Calculated properties

In on As's site near the interface of HfO2 on In-terminated InAs(001), 1.1 Å into the InAs from interface 2, the lower cation-terminated (001) face of InAs against HfO2, at a site bonded to 4 In | HSE06 (remark: one site in one model; one charge is only metastable; includes a wider rearrangement of the stack; not converged with the cell's size; this method missed its lab check) | (+2/0) charge transition level above the VBM of InAs: 0.37 eV | E_CBM(InAs) − ε(+2/0): -0.12 eV | ε(+2/0) − E_VBM, a-HfO₂: 2.52 eV | (+2/0) charge transition level below the CBM of amorphous HfO₂: 3.04 eV
wurtzite AlN (P63mc), Ge on Al's site next to S on N's site, charge -1, spin 1/2, about Cs symmetry, nucleus: Ge with 2 N at 2.00 Å, 1 S at 2.52 Å and 2 Al at 2.58 Å, part of the defect and with the most spin | r²SCAN on HSE06 geometries | germanium-73 quadrupole coupling constant (QCC): 67.3 MHz | Voronoi atomic spin population ρ: 0.404 electrons
cubic ScAl (Pm3̄m, cubic), W incorporated on the Sc sublattice, rich limits set by the pure elements or spontaneous vacancies, ignoring other compounds | RPBE on r²SCAN geometries (remark: not checked against measurements) | solution energy of W under Sc-rich conditions, relative to bulk W: 2.17 eV | solution energy of W under Al-rich conditions, relative to bulk W: 1.31 eV
amorphous In-Ga-Zn oxide (In:Ga:Zn = 1:3:6), H atom (neighbours Zn at 1.63 Å (which has 2 O), Zn at 1.69 Å (3 O); nearest O at 2.59 and 2.66 Å) at an O vacancy holding one H (charge 0; as H on metal; the missing O was bonded to 1 Ga and 3 Zn; nearest metals Zn at 1.6 Å, Ga at 1.8 Å, Zn at 2.2 Å, Zn at 2.7 Å and Zn at 3.5 Å) | HSE06 on r²SCAN geometries (remark: not checked against measurements; a learned potential made the glass; this form is never the stable one in HSE06) | A_iso(¹H): 148 MHz | ¹H A-tensor principal value (smallest by absolute value): 145 MHz | intermediate-magnitude principal value of the ¹H hyperfine tensor: 146 MHz | ¹H hyperfine coupling tensor principal component (largest in magnitude): 153 MHz
hexagonal tantalum nitride (P6̄2m, hexagonal), interstitial vanadium atom | r2SCAN | partial charge on vanadium from Bader analysis: 0.84 e | local magnetic moment on V: 0 Bohr magnetons | trace of the relaxation volume tensor: 13.1 Å^3 | shortest V-N interatomic distance: 2.20 Å | shortest V-Ta interatomic distance: 2.28 Å
RuCl₂(CO)₃/RuAl(110) with mixed Al/Ru termination | r²SCAN+rVV10//rev-vdW-DF2 (remark: the same calculation in rev-vdW-DF2 missed its lab check on binding energies; the slab's lower magnetic state isn't used) | harmonic ΔG_ads at 200 °C, 10 Pa: -4.05 eV | harmonic ΔG_ads at 300 °C, 10 Pa: -3.74 eV | harmonic ΔG_ads at 400 °C, 10 Pa: -3.43 eV
structurally amorphous Ru₃₀Al₄₅C₂₅, melt-quenched | LDA on PBEsol geometries (remark: some light atoms bonded to each other; not fully relaxed; a learned potential made the glass) | Fermi-level density of states: 0.33 states/(eV atom)
hydroxylated bixbyite Y₂O₃(111) surface with 3.1 bridging OH groups per nm², surface O atom (bonded to Y, and to Ti of the adsorbate; 0.7 Å above the adsorbate-free surface's top heavy atom) beside the adsorbed product of the step O-H* + Ti(NMe2)4 → O-Ti(NMe2)3* + HNMe2, coverage 0.52 per nm² | r²SCAN on r²SCAN+rVV10 geometries (remark: the product may have lower forms) | atoms-in-molecules (AIM) charge on O in the ground state: -1.16 e | q_Bader(O) with the core hole (hole charge included): -0.72 e
amorphous La2Si2O7, reaction La-O + H2S → La-SH + H-O of one molecule with one La-O bond, at one 2.43 Å bond picked as typical, with the attacked La bonded to 6 O, and the leaving O to 1 Si and 2 La at angles of 116° and 136° to the bond, at the transition state | r²SCAN+rVV10 (remark: a learned potential made the glass; other bonds change too; the attacked bond doesn't fully break; a higher saddle may lie on the way) | distance between the attacked La and the leaving O: 2.94 Å | La(attacked)–S(molecule) distance: 3.10 Å | S–H distance (S from the molecule, H the transferred atom): 1.79 Å | O···H distance (leaving atom to transferred atom): 1.06 Å
gas-phase reaction Ru(C2H5)Cp(CO)2 + Si(NH2)(OSiH3)3 → Ru(NH2)Cp(CO)2 + Si(OSiH3)3(CH2CH3), second reactant: a molecular model of an amino group on oxide; surface modeled: silicon oxynitride | transition-state theory with Eckart tunneling on PBE0-D3(BJ)//ωB97X-D3(BJ) (remark: not checked against measurements; part of the path wasn't followed, so the barrier may be higher) | decadic logarithm of the reaction rate constant in cm³ per molecule per second at 100 °C in the high-pressure limit: -53.2 | decadic logarithm of the reaction rate constant in cm³ per molecule per second at 200 °C in the high-pressure limit: -45.8 | decadic logarithm of the reaction rate constant in cm³ per molecule per second at 300 °C in the high-pressure limit: -41.0 | decadic logarithm of the reaction rate constant in cm³ per molecule per second at 400 °C in the high-pressure limit: -37.5
germanium vacancy close to the Ge(001)/GeO₂ interface, 0.9 Å into the Ge from interface 1, at a site bonded to 2 Ge + 2 O | HSE06 (remark: one site in one model; a metastable level; includes a wider rearrangement of the stack; the carrier is trapped on other atoms nearby; not converged with the cell's size; this method missed its lab check) | (-1/-2) charge transition level above the Ge VBM: 0.34 eV | E_C − E_t (-1/-2, Ge): 0.32 eV | ε(-1/-2) − E_VBM, a-GeO₂: 3.89 eV | (-1/-2) charge transition level below the CBM of amorphous GeO₂: 1.29 eV
Si₂N₂O/Si(001) interface with a nearby nitrogen vacancy, 3.3 Å into the amorphous Si2N2O from interface 1, at a site bonded to 3 Si | HSE06 (remark: one site in one model; this method missed its lab check) | (+1/0) charge transition level above the Si VBM: 0.55 eV | E_C − E_t (+1/0, Si): 0.58 eV | ε(+1/0) − E_VBM, a-Si₂N₂O: 2.16 eV | (+1/0) charge transition level below the CBM of amorphous Si₂N₂O: 2.85 eV | (0/-1) charge transition level above the Si VBM: 1.04 eV | E_C − E_t (0/-1, Si): 0.09 eV
hydroxylated m-HfO₂(1̄11) surface (OH coverage: 2.3 nm⁻² terminal, 2.3 nm⁻² bridging), band of the Hf-O stretch of O bonded to Hf and Si (mixed with the skeletal bend at Si bonded to two C, N and O; one mode per cell) at the reacting site after the step O-H* + SiMe2(NMe2)2 → O-SiMe2(NMe2)* + HNMe2, 1.3 nm² cell | r²SCAN+rVV10 (remark: the product may have lower forms) | average interatomic distance in the bonds that stretch: 2.043 Å | Cartesian spring constant between the bonded atoms along the internuclear axis: 10.2 eV/Å²
tetragonal hafnium silicate (I4₁/amd, tetragonal), Sn incorporated on the Hf sublattice, net spin 1 μB at charge -1 and 0 μB at charge -2 | HSE06 (remark: one charge is never the lowest (negative U); such barriers missed their lab check, and real ones can be far lower) | classical electron capture barrier at charge -1 from the configuration coordinate diagram: 0.16 eV | Marcus barrier height for electron trapping at the defect with charge -1: 0.16 eV
hydrogen-free a-SiOC containing 9 at.% carbon (Si₄₂C₁₀O₆₄ cell), reaction Si-C + HCl → Si-Cl + H-C of one molecule with one Si-C bond, at one 1.89 Å bond picked as typical, with the attacked Si bonded to 3 O and 1 C, and the leaving C to 4 Si at angles of 107°, 114° and 117° to the bond, before the molecule comes | r²SCAN+rVV10 (remark: the glass is a bond-switching model) | net Bader charge of the silicon atom under attack: 3.14 e | Bader charge on the leaving C atom: -2.74 e
amorphous oxide with a metal composition of In:Ga:Zn = 2:1:3, Zn atom (with a share of the trapped electrons; neighbours O at 2.00, 2.02 and 2.09 Å; nearest metal In at 2.70 Å; 4.98 Å from the defect) at interstitial H (charge -1; as a hydroxyl; nearest metals Zn at 2.5 Å, Zn at 2.5 Å, In at 2.7 Å, Ga at 2.7 Å and Zn at 3.2 Å) | HSE06 on r²SCAN geometries (remark: such values missed their lab check; a learned potential made the glass; it may ionize in a larger cell; metals trap two of the electrons, and in HSE06 such forms are almost never as stable as charge +1) | ⁶⁷Zn quadrupolar coupling constant C_Q: 9.9 MHz | η (EFG): 0.70
(111)-oriented germanium in which every top surface atom carries one F atom, etch step (*Ge)2GeF2 + H(g) → (*Ge)GeHF2 + *Ge• (H• breaking the Ge-Ge back bond; once the site has reacted with 1 F2), 1.25 nm² cell | r²SCAN+rVV10 (remark: an adsorbed atom starts beneath the surface; its k-points omit Γ, so the gap may be too wide) | theoretical band gap of the thin slab before the reaction step, including surface states: 1.49 eV | theoretical energy gap E_g of the thin slab with its surface states after reaction, before product desorption: 0.67 eV
Zn-doped InAlP₂ (P-4m2, 1.4×10²¹ cm⁻³, 12.5% of Al sites substituted), ordered alloy, periodic array of neutral dopants, at the undoped r2SCAN lattice, no spin-orbit coupling | TASK on r²SCAN geometries (remark: not checked against measurements) | energy difference between the valence band edge and the Fermi level (E_v − E_F): 0.261 eV | depth of the Fermi level below the CBM: 2.825 eV
H₂* → 2 H* on Cp-precovered Ir(111) (2.5 Cp/nm²), 1.61 nm² cell | harmonic transition-state theory on r²SCAN+rVV10//rev-vdW-DF2 (remark: the same calculation in rev-vdW-DF2 missed its lab check on clean surfaces' barriers; the saddle is mainly another motion than the bond's breaking) | log₁₀ of the forward rate constant k_f (s⁻¹) at 200 °C: 10.5 | log₁₀ of the forward rate constant k_f (s⁻¹) at 300 °C: 10.7 | log₁₀ of the forward rate constant k_f (s⁻¹) at 400 °C: 10.9 | log10 of the reverse rate constant in s⁻¹ at 300 °C, per site at unit coverages: 3.6 | log10 of the reactive sticking probability at 300 °C, assuming no blocking by the layer: -1.5
amorphous oxide with a metal composition of In:Ga:Zn = 3:2:1, Ga atom (with a share of the trapped electrons; neighbours O at 1.81, 1.88 and 1.89 Å; nearest metal Zn at 2.70 Å; 3.35 Å from the defect) at interstitial H (charge -1; as a hydroxyl; nearest metals Zn at 2.2 Å, Zn at 2.4 Å, Zn at 2.5 Å, In at 3.0 Å and In at 3.1 Å) | r2SCAN (remark: such values missed their lab check; a learned potential made the glass; the structure isn't a minimum in HSE06; it may ionize in a larger cell; metals trap two of the electrons, and in HSE06 such forms are almost never as stable as charge +1) | ⁷¹Ga quadrupole coupling C_Q (eQV_zz/h): 17.4 MHz | η (EFG): 0.26
Al-doped wurtzite CdSe (P6₃mc) with Al on 1.39% of the Cd sites (2.4×10²⁰ cm⁻³), periodic array of neutral dopants, at the undoped r2SCAN+rVV10 lattice, no spin-orbit coupling | TASK on r²SCAN geometries (remark: not checked against measurements) | electron Fermi energy (E_F − E_c) with the donors replaced by host atoms and their electrons compensated by jellium: 0.687 eV
reaction Ni(tmeda)Cl2* → NiCl2* + tmeda* on Ni/Si-terminated NiSi(111) precovered with 7.8 Ni per nm², 1.54 nm² cell, tmeda: tetramethylethylenediamine | harmonic transition-state theory on optB88-vdW//rev-vdW-DF2 (remark: the same calculation in rev-vdW-DF2 missed its lab check on clean surfaces' barriers; an adsorbed state may be short-lived; it may split as it lands; the path may rise further; only an estimate, as no saddle converged; may be too fast, as any rise to the separated fragments isn't counted) | log₁₀ of the forward rate constant k_f (s⁻¹) at 200 °C: 7.5 | log₁₀ of the forward rate constant k_f (s⁻¹) at 300 °C: 8.3 | log₁₀ of the forward rate constant k_f (s⁻¹) at 400 °C: 8.8
β-Si₃N₄(0001) with 6.0 Si-H and 6.0 NH per 100 Å², etch step (*N)2(*NH)SiH + HF(g) + NH3(g) → (*N)(*NH)SiHF + *NH + NH3(g) (HF breaking the Si-N back bond (to *N), with NH3 as the proton's relay), 1.50 nm² cell | HSE06-D3(BJ)//r²SCAN+rVV10 (remark: not checked against measurements; a better way to the gas may need less) | energy required to desorb the volatile reaction product: 0.33 eV
(V_N + H) near the interface of GaN(0001) with overlying Al₂SiO₅, 0.8 Å into the GaN from interface 2, the N face, (000-1), of GaN against Al2SiO5 | r2SCAN (remark: one site in one model; shallow levels aren't counted; the passivant doesn't stay bonded at the defect; includes a wider rearrangement of the stack; its depth differs with its charge) | stable charge state at the VBM of GaN: 4 e | charge state with the lowest formation energy for E_F at the CBM of GaN: 0.00 e
wurtzite indium nitride, interstitial Au atom | r2SCAN | net atomic charge of Au from Bader analysis, defect charge state +1: 0.03 e
heavily oxygen-doped BP (F-43m, 2.7×10²¹ dopant atoms/cm³ on 6.25% of the phosphorus sites), periodic array of neutral dopants, at the undoped r2SCAN lattice, site symmetry 3m, no spin-orbit coupling | LAK on r²SCAN geometries (remark: not checked against measurements) | ΔE_VBM (doped − undoped, lowest sublevel, maj. spin): -0.343 eV | majority-spin VB edge spectral weight in the lowest split component: 16 % | doping-induced valence-band-edge shift ΔE_v for the second-lowest split component (majority spin): -0.250 eV | majority-spin spectral weight of the second-lowest level of the split valence band edge: 58 % | dopant-induced energy shift of the third-lowest component of the split VBM, majority-spin channel: 0.534 eV | spectral weight of level 3 (third-lowest in energy) of the split valence band edge, majority spin: 12 %
amorphous Ga2O3, O atom (bonded to 3 Ga; 3.66 Å from the defect) at interstitial H (charge -1; as H on metal; nearest metals Ga at 1.5 Å, Ga at 2.2 Å, Ga at 2.7 Å, Ga at 2.8 Å and Ga at 2.9 Å) | LAK on r²SCAN geometries (remark: such values missed their lab check; a learned potential made the glass; usually not the lowest form at this charge) | C_Q(¹⁷O): 5.64 MHz
gaseous Fe(CO)3(SMe2), name: tricarbonyl(dimethyl sulfide)iron | G0W0@ωB97X-D3(BJ)//ωB97X-D3(BJ) (remark: not checked against measurements; a ground state's spin is unsure) | ionisation energy of occupied level 25, counted from the highest, degenerate levels grouped: 23.8 eV | ionisation energy of occupied level 26, counted from the highest, degenerate levels grouped: 26.0 eV | ionisation energy of occupied level 27, counted from the highest, degenerate levels grouped: 33.9 eV
bare CoSi2(111), ending in a Si-Co-Si trilayer, ordered monolayer of the thiol C4H10S (R-SH → RS* + ½ H2, R = butyl), 3.28 molecules per nm², 2 per cell | BEEF-vdW on rev-vdW-DF2 geometries (remark: this kind of calculation missed its lab check; such changes were mostly too negative) | change in work function after coating (Δφ): -1.47 eV
hydroxylated α-Al₂O₃(0001) surface with 5.1 nm⁻² terminal and 5.1 nm⁻² bridging OH, reaction O-H* + InMe3 → O-InMe2* + CH4 (first ligand exchange), 1.37 nm² cell | RPBE//r²SCAN+rVV10 (remark: not checked against measurements) | E(pre-reaction complex) − E(surface) − E(gas-phase reactant): 0.21 eV | final-state energy with the by-product desorbed, referenced to the isolated reactants: -1.72 eV | ΔE_rxn from separated reactants to products still adsorbed on the surface: -1.16 eV
short-circuited Ir(001)/PbTiO₃(001)/Ir(001) capacitor with a tetragonal P4mm film, 16 cation planes thick, ending in TiO2 below and PbO above, fcc Ir strained to fit the film, abrupt single-domain model, polarized away from the top interface | r²SCAN+rVV10 (remark: the same calculation in HSE06 missed its lab check; carriers spilled into the film in r2SCAN+rVV10, so barriers and fields reflect a pinned band edge, not the interface) | electron Schottky barrier height with polarization pointing away from the interface: 0.72 eV | electron Schottky barrier height with polarization pointing toward the interface: -0.49 eV | hole injection barrier at the electrode from which the polarization points away: 1.26 eV | hole Schottky barrier height with polarization pointing toward the interface: 2.47 eV
hydroxylated wurtzite ZnO(0001), with 5.6 bridging OH per nm², surface Zn atom (bonded to 5 O; 1.2 Å below the adsorbate-free surface's top heavy atom; one of 2 alike) beside the adsorbed product of the step O-H* + O-InMe2* → (O)2InMe* + CH4 (earlier: InMe3 binds at O-H and loses Me as CH4), coverage 0.92 per nm² | HSE06 ΔSCF on r²SCAN+rVV10 geometries (remark: its lab check passed, but had no case like this; the slab has an unscreened polarization field; the slab's own field lowers the top's lines by roughly 0.2 eV against the substrate's; its calibration, in a metal, may not carry over; the product may have lower forms) | Zn 2p3/2 binding energy (referenced to the vacuum level of the adsorbate-free surface, calibrated to one measured line): 1023.96 eV